An In atom (in C2H6In; bonded to 2 C, and to Cl of the surface) of reacted InMe3 (split into C2H6ClIn (with Cl from the slab, with no bond to the surface) and CH3 (on Si)) on Si(111), with one Cl on each top Si atom (coverage 0.87 per nm²) was studied in r2SCAN+rVV10 (remark: other products may be lower), where its In–C bond length equals 2.14 Å, its adsorbate–surface In–Cl bond length equals 2.40 Å and its vertical offset Δz from the highest non-H atom of the pre-adsorption surface equals 2.8 Å.